Crystal, Symmetry, Case, experiment, Method, Remark, Largest spin moment on one atom [μB]
VHf2N3, Immm, FM spin arrangement, -, HSEsol, -, 1.875
SnVS4, P3m1, -, -, LDA, -, 1.016
ZnCoO2, P1, -, -, HSE06, -, 2.489
VMnNaF6, P42nm, under biaxial strain of +1% in the (001) plane, -, HSEsol, -, 4.636
SnMn2S4, Cmmm, under biaxial strain of +1.2% in the (001) plane, -, WC, -, 4.279
Cd3RhCrO6, R-3c, -, -, PBE+U, -, 2.930
MnTe, -, "sheet, on the lattice of CuTe", -, HSE03, -, 3.799
MnLaGe2, I41/amd, -, -, PBE, -, 3.290
Al2NiTi, Fm-3m, 4.5 GPa, -, RPBE, doubtful, 0.895
Ti2NiMgO6, R3, 2.5 GPa, -, PBEsol, -, 1.482
AlFeBi2O6, R3, uniaxial [0001] strain of +2%, -, PW91, -, 3.883
CoLuSi2O7, Cmme, -, -, r²SCAN, -, 1.870
Pt2Co3LuSb, R-3m, -, -, PBE, -, 1.420
NiNaF3, Cmcm, -, "NiNaF3 (orthorhombic, Pnma): ordered moment 2 μB (for Ni, 4.2 K)", r²SCAN, -, 1.762
TaCr3TlO9, P-6c2, -, -, r²SCAN, -, 1.950
V4Ni2Rb2O13, C2/m, -, -, PBE+U, -, 1.780